| crystal | symmetry | system | functional | remark | activation energy for Si-vacancy-mediated diffusion at equilibrium under Co-rich conditions, referenced to the most stable site [eV] | Q (V_Si mechanism, equilibrium, Si-rich, from the most stable site) [eV] |
|---|---|---|---|---|---|---|
| CoSi2 (cobalt disilicide) | Fm-3m, cubic | Zn in solid solution, rich limits set by the pure elements or spontaneous vacancies, ignoring other compounds | RPBE on r2SCAN geometries | the same calculation in r2SCAN missed its lab check; this route is in doubt | 2.56 | 3.46 |